{"compound": "Li3AgH4Se4", "space_group": "P2, #3", "method": "HSE06", "average volume per atom [A^3/atom]": 19.0}